Simulation summary

| Compound | Space group | Case | Theory | Lowest zone-center optical phonon frequency (negative if imaginary) [cm⁻¹] |
|---|---|---|---|---|
| B20 CoSi | P213, No. 198 | -1% biaxial strain in the (001) plane | PBEsol | 207.9 |
| hexagonal MoTe2 | - | +2% uniaxial strain along [11-20], other dimensions held | rev-vdW-DF2 | 23.34 |
| half-Heusler TiCoSb | - | at 6 GPa | r2SCAN | 251.7 |
| ZrNbCSi | R3m, No. 160 | - | MACE-MPA-0 (machine-learned potential) | 126.1 |